Calculated properties

Formula & Symmetry & Functional & Result \\
\hline
Pt3Cd4 & C2/m & DFT (PBE) & calculated band gap 0.00 eV \\
AlCuNBr & I2_12_12_1 & PET-MAD-S 1.6 (machine-learned potential) & shear modulus (Hill average) 40.23 GPa; Young's modulus (Hill average) 104.7 GPa; Poisson's ratio (Hill average) 0.302; longitudinal speed of sound in a polycrystal 5.495 km/s; transverse speed of sound in a polycrystal 2.929 km/s; elastic Debye temperature 384.0 K \\